Computed values

Compound, Method, Remark, Reaction energy (each species adsorbed separately) [eV]
Al(CH₃)₃F* + MoOF₃* → Al(CH₃)₂F* + MoO(CH₃)F₃* on Mo(110), rev-vdW-DF2, this method puts whole depositions too far uphill; a pose with a barely broken bond is lower, -0.39
splitting of CF₃C(O)₂CHC(CF₃)O* into co-products CHC(CF₃)O* and CF₃C(O)O* on the (0001) face of ruthenium, RPBE//rev-vdW-DF2, not checked against measurements, -1.29